CuAl$_4$ (space group R$\bar{3}$m) / r²SCAN+rVV10 / average DOS within approximately ±0.2 eV of the Fermi level 0.347 states/eV per atom
Cu2Ni3Sn2 (space group R-3m) / DFT-PBEsol / average DOS within approximately ±0.2 eV of the Fermi level 0.497 states/eV per atom / Hill-averaged shear modulus G$_H$ 23.99 GPa / Hill-averaged Young's modulus 67.98 GPa / c$_{11}$ 232.4 GPa / c$_{12}$ 144.6 GPa / c$_{13}$ 61.76 GPa
Sc$_2$CuIn (space group P4/mmm), at 1 GPa / DFT-HSE06 / average DOS within approximately ±0.2 eV of the Fermi level 0.468 states/eV per atom / mean Fermi velocity ⟨v$_F$⟩ 4.942 10⁵ m/s
LaTi2Ni (space group P4/mmm), on the lattice of LaSc2Ni / HISS+SOC / average DOS within approximately ±0.2 eV of the Fermi level 1.085 states/eV per atom / mean Fermi velocity ⟨v$_F$⟩ 2.689 10⁵ m/s